Computed values

With PET-OMat-S (machine-learned potential), we obtain for Lu3AsS2 (space group P-3m1) a volume of 20.7 Å³ per atom.
With r2SCAN, we obtain for ordered In0.25Ga0.25Al0.5P (space group Cm) (-3% biaxial strain in the (001) plane) a longest distance from In to its first shell of neighbours of 2.507 Å and a strain normal to the (001) plane of 2.462 %.